Simulation summary

LaAgIn3 (space group I4mm) | DFT-r2SCAN | resistivity × MFP, worst axis 73.5 ×10⁻¹⁶ Ω m²
LiAg2VS4 (space group I-42m) | r²SCAN shifted to the HSE06 gap | calculated offset of the absorption onset above the band gap 0.44 eV | direct-transition absorption onset at α = 10 × 10⁴ cm⁻¹ 2.00 eV | α_dir(589 nm) 14 per μm | ideal solar cell efficiency for a 0.5 μm thick absorber with direct absorption only 20.1 %
Zr3Co3Ga (space group Cmcm) | DFT-r2SCAN | second-order elastic constant C11 208 GPa | second-order elastic constant C12 139 GPa | second-order elastic constant C13 131 GPa | second-order elastic constant C22 206 GPa | second-order elastic constant C23 138 GPa | second-order elastic constant C33 193 GPa
CaHf2Ni9 (space group R-3m) | DFT-r2SCAN | partial DOS of Ca 3d states at E_F per eV and Ca atom 0.23 | partial DOS of Hf 5d states at E_F per eV and Hf atom 0.51 | partial DOS of Ni 3d states at E_F per eV and Ni atom 0.77